r2SCAN+rVV10 run on AgMg(110)/N-terminated Ta2N(0001) (ε-Fe2N type) finished: work of separation = 1.85 J/m², work of adhesion (at most twice the metal's surface energy) = 1.85 J/m², contact angle = 45.5 degrees, spacing = 1.74 Å
r2SCAN+rVV10 run on Ir3Si4(100) deposited on MnIr(110) finished: work of separation = 4.21 J/m², shortest distance across = 2.26 Å, contact potential = -0.293 eV
r2SCAN+rVV10 run on Au(111) deposited on MoC(10-11), fit 2 finished: work of separation = 3.11 J/m², shortest distance across = 2.29 Å, contact potential = 1.24 eV
r2SCAN+rVV10 run on R3m Ga3PO7(11-20) on Fm-3m KI(100) finished: work of separation = 0.681 J/m², shortest distance across = 2.49 Å, interface dipole = 2.64 eV